First-principles data

MACE-MPA-0+D3(BJ) (machine-learned potential) gives TiO2 in Pnma an E − E_rutile of 67.50 meV atom⁻¹.
PET-MAD-S 1.6 (machine-learned potential) gives MgH2 in Imma (started as Imma) an E − E_rutile of 128.5 meV atom⁻¹.
rigid-ion Morse (force field) gives GeO2 in I41/amd an E − E_rutile of 30.57 meV atom⁻¹.